Simulation summary

Mo3NbS2Se6 (space group P3m1); revTPSS; DOS within ~0.4 eV of EF 0.234 states/eV per atom